1. MgRh2 (Fd-3m), Ba atom occupying a Mg lattice site (Ba_Mg), on 1 of 8 sublattice sites: PET-OMat-S (machine-learned potential) substitution energy 1.4 eV
2. YSc6InN8 (C2/m), C atom occupying a N lattice site (C_N) (next to 4 Sc and 2 Y), on 1 of 16 sublattice sites: r2SCAN+rVV10 substitution energy 4.2 eV
3. VAl2B2O7 (R32), Hf atom occupying a vanadium lattice site (Hf_V), on 1 of 4 sublattice sites: DFT (PBEsol) substitution energy 0.5 eV
4. NiCo2Ge2 (Pmma), As substituting for Ge (9-fold site), 1 in 12: DFT-LDA (remark: doubtful: it includes the strain energy of another functional's geometry) substitution energy 0.2 eV
5. NaCa2AgBr6 (R3), Mg atom occupying a Ca lattice site (Mg_Ca) (site 1 of 2), on 1 of 6 sublattice sites: GAM (remark: doubtful: it includes the strain energy of another functional's geometry) substitution energy 2.2 eV
6. Co5Ni2Ge4 (P3m1), Pt substituting for Co (next to 7 Co, 6 Ge and 1 Ni), 1 in 15: AM05 (remark: doubtful: it includes the strain energy of another functional's geometry) substitution energy -0.2 eV
7. ordered In0.5Al0.5O (R-3m), Ge atom occupying an Al lattice site (Ge_Al), on 1 of 7 sublattice sites: PBEsol+D3(BJ) (remark: doubtful: it includes the strain energy of another functional's geometry) substitution energy 3.7 eV
8. A15 Cr3Rh (Pm-3n), Fe substituting for Rh, 1 in 8: optB88-vdW (remark: doubtful: it includes the strain energy of another functional's geometry) substitution energy 4.3 eV
9. CuInBrI3 (P1), Cd atom occupying an In lattice site (Cd_In), on 1 of 5 sublattice sites: vdW-DF3-opt1 (remark: doubtful: it includes the strain energy of another functional's geometry) substitution energy 0.5 eV
10. Zr6PtSb2 (P31m), In atom occupying a Sb lattice site (In_Sb), on 1 of 12 sublattice sites: DFT-LDA (remark: doubtful: it includes the strain energy of another functional's geometry) substitution energy 1.4 eV
11. TiMoCo6 (P4/mmm), Fe substituting for Co (next to 8 Co, 2 Mo and 2 Ti), 1 in 24: PET-OMat-S (machine-learned potential) substitution energy 0.2 eV
12. Mg3Sc2Ru (P4/mmm), Li atom occupying a Mg lattice site (Li_Mg) (next to 12 Mg), on 1 of 27 sublattice sites: r2SCAN+rVV10 substitution energy 0.0 eV